the aqueous cleavage of the Ge-Ge bond of Ge(GeH3)3-GeH3 (a cluster model of germanium) by water (helped by H3PO4), 3 further explicit waters, etchant at 1 mol/L, direct path with no adduct
functional: LC-ωPBE-D3(BJ)/SMD//B3LYP-D4
remark: this method missed its lab check; the change with temperature is unreliable; ωB97M-V's barriers for Ge and SiGe are far above those from measured etch rates
log10(k_Eyring/s⁻¹) per bond at 80 °C with 1 mol/L etchant: -16.7
log10(k_Eyring/s⁻¹) per bond at 160 °C with 1 mol/L etchant: -13.0

F⁻-induced Si-Ge bond rupture with NH4⁺ present in the Si(GeH3)3-GeH3 cluster model of SiGe in aqueous media, microsolvated by 3 additional H2O, c(preassociated etchant) = 1 mol/L, associative path
functional: LC-ωPBE-D3(BJ)/SMD//B3LYP-D4
remark: this method missed its lab check; the change with temperature is unreliable; ωB97M-V's barriers for Ge and SiGe are far above those from measured etch rates
log10 of the pseudo-first-order Eyring rate constant per bond in s⁻¹ at 80 °C and 1 mol/L preassociated etchant: -9.1

F⁻-induced In–N bond scission in the InN model cluster In(NH2)2(NH3)-NHIn(NH2)2(NH3) in water, extra explicit waters: 3, etchant: 1 M, path: new group binds to the metal first
functional: r2SCAN-D4/SMD//B3LYP-D4
remark: this method missed its lab check; the change with temperature is unreliable; the metal has fewer neighbors than in many solids, so may react far more easily than its film; the metal may hold too few waters; ωB97M-V's barriers on metals are below measured ones; forms with a further bridge, which can be much lower, were left out
log10(k_Eyring/s⁻¹) per bond at 80 °C with 1 mol/L etchant: 6.6

cleavage of the Si–O bond by aqueous OH⁻ in the Si(OSiH3)F2-OSiH3 cluster model of SiO2, explicit solvation by 2 further H2O, 1 mol dm⁻³ etchant, by an associative mechanism
functional: ωB97M-V/C-PCM//B3LYP-D4
remark: this method missed its lab check; the change with temperature is unreliable
log10(k_Eyring/s⁻¹) per bond at 80 °C with 1 mol/L etchant: 3.9

splitting of the silicon model compound SiF3-Si(OH)3 at the Si-Si bond by the HF2⁻ anion in water, explicit solvation by 3 further H2O, 1 mol dm⁻³ etchant, by an associative mechanism
functional: r2SCAN-D4/SMD//B3LYP-D4
remark: this method missed its lab check; the change with temperature is unreliable
log10(k_Eyring/s⁻¹) per bond at 80 °C with 1 mol/L etchant: 2.0

the aqueous cleavage of the Mo-O bond of MoO2(OH)-OMoO2OH (a cluster model of MoO3) by H3PO4, no further explicit waters, etchant at 1 mol/L, a path on which the metal first binds the new group
functional: PBE0-D3(BJ)/SMD//B3LYP-D4
remark: this method missed its lab check; the change with temperature is unreliable; the metal has fewer neighbors than in many solids, so may react far more easily than its film; the metal may hold too few waters; ωB97M-V's barriers on metals are below measured ones; forms with a further bridge, which can be much lower, were left out
log10(k_Eyring/s⁻¹) per bond at 80 °C with 1 mol/L etchant: 7.7
log10(k_Eyring/s⁻¹) per bond at 160 °C with 1 mol/L etchant: 6.9

cleavage of the Si–O bond by aqueous H2PO4⁻ in the Si(OSiH3)3-OSiH3 cluster model of SiO2, explicit solvation by 3 further H2O, 1 mol dm⁻³ etchant, by an associative mechanism
functional: PBE0-D3(BJ)/SMD//B3LYP-D4
remark: this method missed its lab check; the change with temperature is unreliable
log10(k_Eyring/s⁻¹) per bond at 80 °C with 1 mol/L etchant: 2.0
log10(k_Eyring/s⁻¹) per bond at 160 °C with 1 mol/L etchant: 1.9

the aqueous cleavage of the Ge-N bond of GeF3-NH2 (a cluster model of the oxidised surface of a nitride of Ge) by H2O2 (keeping its O-O bond), 3 further explicit waters, etchant at 1 mol/L, associative path
functional: r2SCAN-D4/SMD//B3LYP-D4
remark: this method missed its lab check; the change with temperature is unreliable
log10(k_Eyring/s⁻¹) per bond at 80 °C with 1 mol/L etchant: 1.2

the aqueous cleavage of the Si-C bond of Si(OH)3-CH3 (a cluster model of a low-k organosilicate) by HF2⁻, no further explicit waters, etchant at 1 mol/L, associative path
functional: PBE0-D3(BJ)/SMD//B3LYP-D4
remark: this method missed its lab check; the change with temperature is unreliable; B3LYP-D4 and ωB97M-V disagree, so the saddle may be misplaced; with so few waters the barrier may be far off
log10(k_Eyring/s⁻¹) per bond at 80 °C with 1 mol/L etchant: -9.0

reaction of HF with GeH2(OH)–SeGeH3 (model compound for GeSe) that cleaves the Ge–Se linkage in aqueous solution, explicit solvation by 3 further H2O, 1 mol dm⁻³ etchant, by an associative mechanism
functional: ωB97M-V/C-PCM//B3LYP-D4
remark: this method missed its lab check; the change with temperature is unreliable
log10(k_Eyring/s⁻¹) per bond at 80 °C with 1 mol/L etchant: 0.0

reaction of H3PO4 with Si(OH)F2–OSiH3 (model compound for SiO2) that cleaves the Si–O linkage in aqueous solution, explicit solvation by 6 further H2O, 1 mol dm⁻³ etchant, by an associative mechanism
functional: ωB97M-V/C-PCM//B3LYP-D4
remark: this method missed its lab check; the change with temperature is unreliable
log10(k_Eyring/s⁻¹) per bond at 80 °C with 1 mol/L etchant: 0.6
log10(k_Eyring/s⁻¹) per bond at 160 °C with 1 mol/L etchant: 0.9

oxidation of GeH(SiH3)2-SiH3 (cluster model of SiGe) at the Ge-Si bond by CH₃CO₃H in the presence of HF in water, one-step oxidation mechanism, with 3 additional explicit waters, etchant as a preformed complex at 1 M
functional: LC-ωPBE-D3(BJ)/SMD//B3LYP-D4
remark: this method missed its lab check; the change with temperature is unreliable; ωB97M-V's barriers for Ge and SiGe are far above those from measured etch rates
log10 of the pseudo-first-order Eyring rate constant per bond in s⁻¹ at 80 °C and 1 mol/L preassociated etchant: -8.3

Al–N bond cleavage in Al(NH2)2(NH3)-NHAl(NH2)2(NH3) (a cluster model of AlN) by HF together with H3O⁺ in aqueous solution, 3 more waters included explicitly, 1 mol dm⁻³ etchant with its components already associated, metal first takes up the new ligand
functional: ωB97M-V/C-PCM//B3LYP-D4
remark: this method missed its lab check; the change with temperature is unreliable; the metal has fewer neighbors than in many solids, so may react far more easily than its film; the metal may hold too few waters; ωB97M-V's barriers on metals are below measured ones; forms with a further bridge, which can be much lower, were left out
log10 of the pseudo-first-order Eyring rate constant per bond in s⁻¹ at 80 °C and 1 mol/L preassociated etchant: 1.9

the aqueous cleavage of the Hf-O bond of Hf(OH)3-OHf(OH)3 (a cluster model of HfO2) by acid hydrolysis with H3O⁺, 2 further explicit waters, etchant at 1 mol/L, hydrolysis
functional: LC-ωPBE-D3(BJ)/SMD//B3LYP-D4
remark: this method missed its lab check; the change with temperature is unreliable; the metal has fewer neighbors than in many solids, so may react far more easily than its film; the metal may hold too few waters; ωB97M-V's barriers on metals are below measured ones; forms with a further bridge, which can be much lower, were left out
log10(k_Eyring/s⁻¹) per bond at 80 °C with 1 mol/L etchant: 4.7
log10(k_Eyring/s⁻¹) per bond at 160 °C with 1 mol/L etchant: 6.2

aqueous H2O2 oxidation, with NH3 participating, of the Ge–Si bond in a cluster mimicking SiGe (Ge(OH)3-SiH3), extra explicit H2O: 3, etchant: 1 M and preassociated, oxidation: multistep
functional: PBE0-D3(BJ)/SMD//B3LYP-D4
remark: this method missed its lab check; the change with temperature is unreliable; ωB97M-V's barriers for Ge and SiGe are far above those from measured etch rates
log10 of the pseudo-first-order Eyring rate constant per bond in s⁻¹ at 80 °C and 1 mol/L preassociated etchant: 4.9

rupture of the Si–N linkage upon H2F3⁻ attack on Si(NH2)2(OH)–N(SiH3)2 (a molecular model of silicon nitride) in aqueous media, explicit solvation by 3 further H2O, 1 mol dm⁻³ etchant, by an associative mechanism
functional: ωB97M-V/C-PCM//B3LYP-D4
remark: this method missed its lab check; the change with temperature is unreliable; probably overstates the barrier, as another protonated group would leave first; ωB97M-V's Si-N barriers are far below those from measured etch rates
log10(k_Eyring/s⁻¹) per bond at 80 °C with 1 mol/L etchant: 0.0

the aqueous cleavage of the Ge-O bond of Ge(OH)3-OH by F⁻, 3 further explicit waters, etchant at 1 mol/L, associative path
functional: ωB97M-V/SMD//B3LYP-D4
remark: this method missed its lab check
log10(k_Eyring/s⁻¹) per bond at 25 °C with 1 mol/L etchant: 0.4
dilute-limit log k at 25 °C (k = second-order Eyring rate constant per bond in M⁻¹ s⁻¹): 0.4

aqueous cleavage of the Si-O bond of Si(OH)2-O in the ring Si(OH)2O(SiH2O) (a cluster model of strained SiO2) by two HF, microsolvated by 3 additional H2O, c(preassociated etchant) = 1 mol/L, associative path
functional: ωB97M-V/C-PCM//B3LYP-D4
remark: this method missed its lab check; the change with temperature is unreliable
log10 of the pseudo-first-order Eyring rate constant per bond in s⁻¹ at 80 °C and 1 mol/L preassociated etchant: 5.3

F⁻-induced Hf–O bond scission in the HfO2 model cluster Hf(OH)3-OHf(OH)3 in water, extra explicit waters: 3, etchant: 1 M, path: new group binds to the metal first
functional: ωB97M-V/C-PCM//B3LYP-D4
remark: this method missed its lab check; the change with temperature is unreliable; the metal has fewer neighbors than in many solids, so may react far more easily than its film; the metal may hold too few waters; ωB97M-V's barriers on metals are below measured ones; forms with a further bridge, which can be much lower, were left out
log10(k_Eyring/s⁻¹) per bond at 80 °C with 1 mol/L etchant: 3.1

F⁻-induced Nb–O bond scission in the Nb2O5 model cluster NbO(OH)2-ONbO(OH)2 in water, extra explicit waters: 3, etchant: 1 M, path: new group binds to the metal first
functional: r2SCAN-D4/SMD//B3LYP-D4
remark: this method missed its lab check; the change with temperature is unreliable; rough, as its top isn't a saddle; the metal has fewer neighbors than in many solids, so may react far more easily than its film; the metal may hold too few waters; ωB97M-V's barriers on metals are below measured ones; forms with a further bridge, which can be much lower, were left out
log10(k_Eyring/s⁻¹) per bond at 80 °C with 1 mol/L etchant: 6.6

OH⁻-mediated Ge–Si bond breaking with N(CH3)4⁺ participation in the SiGe model compound Ge(SiH3)3-SiH3 in water, with 3 extra waters treated explicitly, 1 mol L⁻¹ preassembled etchant, direct pathway involving no adduct
functional: r2SCAN-D4/SMD//B3LYP-D4
remark: this method missed its lab check; the change with temperature is unreliable; ωB97M-V's barriers for Ge and SiGe are far above those from measured etch rates
log10 of the pseudo-first-order Eyring rate constant per bond in s⁻¹ at 80 °C and 1 mol/L preassociated etchant: -6.2

aqueous cleavage of the Si-O bond of Si(OH)2-O in the ring Si(OH)2O(SiH2O)2 (a cluster model of strained SiO2) by HF2⁻ with NH4⁺, microsolvated by 3 additional H2O, c(preassociated etchant) = 1 mol/L, associative path
functional: ωB97M-V/C-PCM//B3LYP-D4
remark: this method missed its lab check; the change with temperature is unreliable
log10 of the pseudo-first-order Eyring rate constant per bond in s⁻¹ at 80 °C and 1 mol/L preassociated etchant: 2.3

water-induced splitting of the Si–N linkage of SiF3-NHSiH3 (a molecular model of silicon nitride) in aqueous media, no added explicit water, 1 mol L⁻¹ etchant, associative reaction path
functional: LC-ωPBE-D3(BJ)/SMD//B3LYP-D4
remark: this method missed its lab check; the change with temperature is unreliable; ωB97M-V's Si-N barriers are far below those from measured etch rates
log10 of the Eyring rate constant per bond (s⁻¹) in pure water at 80 °C: -3.0
log10 of the Eyring rate constant per bond (s⁻¹) in pure water at 160 °C: -0.9

H3O⁺-mediated Si–N hydrolysis in the SiN_x cluster model SiF3-NHSi(NH2)3 in aqueous acid, explicit solvation by 3 further H2O, 1 mol dm⁻³ etchant, by an associative mechanism
functional: ωB97M-V/C-PCM//B3LYP-D4
remark: this method missed its lab check; the change with temperature is unreliable; ωB97M-V's Si-N barriers are far below those from measured etch rates
log10(k_Eyring/s⁻¹) per bond at 80 °C with 1 mol/L etchant: 7.0
log10(k_Eyring/s⁻¹) per bond at 160 °C with 1 mol/L etchant: 8.0